First-principles data

Crystal	Space group	Case	measured	Method	Result
Ag₂HgSiO₄	I4̄	-	-	MACE-MPA-0 (machine-learned potential)	lowest optical phonon at the zone centre (negative if imaginary) 12.48 cm⁻¹
Ti₄CdC₂As	P6̄m2	-	-	SevenNet-0 (machine-learned potential)	lowest optical phonon at the zone centre (negative if imaginary) 59.57 cm⁻¹
Li₂USe₃	C2/m	-	-	DFT (PBEsol)	lowest optical phonon at the zone centre (negative if imaginary) 60.55 cm⁻¹
CrMnRh₄Al₂	P4/mmm	-	-	SevenNet-l3i5 (machine-learned potential)	lowest optical phonon at the zone centre (negative if imaginary) 105.5 cm⁻¹
NbRuCoIr	F4̄3m	-	-	PET-OMat-S (machine-learned potential)	lowest optical phonon at the zone centre (negative if imaginary) -53.72 cm⁻¹
Na₉PTe₃	Pm3̄m	-	-	DFT (PBEsol)	lowest optical phonon at the zone centre (negative if imaginary) 50.45 cm⁻¹; birefringence (extraordinary less ordinary index) 0.000
MgNbOsAl	F4̄3m	-	-	N12	lowest optical phonon at the zone centre (negative if imaginary) 156.7 cm⁻¹; birefringence (extraordinary less ordinary index) 0.000
B1 rubidium fluoride	-	+2% uniaxial strain along [110]	unstrained RbF (Fm-3m): electronic permittivity 1.9 (table mostly at 300 K), refractive index 1.394 (at 750 nm)	DFT (PBEsol)	lowest optical phonon at the zone centre (negative if imaginary) 138.6 cm⁻¹; mean electronic relative permittivity 2.135; long-wavelength refractive index (mean over directions) 1.461
Sr₆IrO	P3̄1m	-	-	SevenNet-l3i5 (machine-learned potential)	lowest optical phonon at the zone centre (negative if imaginary) 32.65 cm⁻¹
MnNi2	C2/m	-	-	PET-OMat-S (machine-learned potential)	lowest optical phonon at the zone centre (negative if imaginary) 149.2 cm⁻¹
Y₆Bi₅S	C2/m	-	-	PET-MAD-S 1.6 (machine-learned potential)	lowest optical phonon at the zone centre (negative if imaginary) 43.38 cm⁻¹
Ca₂ZnIn₂	C2/m	-	-	DFT (PBEsol)	lowest optical phonon at the zone centre (negative if imaginary) 53.13 cm⁻¹
Sr₂Pd₂Ag	P4/mbm	-	-	r2SCAN meta-GGA	lowest optical phonon at the zone centre (negative if imaginary) 25.09 cm⁻¹
Ru₃AgCu₂	P3m1	-	-	MACE-MPA-0 (machine-learned potential)	lowest optical phonon at the zone centre (negative if imaginary) 47.79 cm⁻¹
ZnSiS	P3m1	-	-	rev-vdW-DF2	lowest optical phonon at the zone centre (negative if imaginary) 103.7 cm⁻¹
NbFeNi	Pma2	-	-	MACE-MPA-0 (machine-learned potential)	lowest optical phonon at the zone centre (negative if imaginary) 63.74 cm⁻¹